Simulation summary

formula	symmetry	method	cell volume per atom [Å^3/atom]
trigonal BeZn5S4Te2	P3m1	GGA-PBEsol	21.0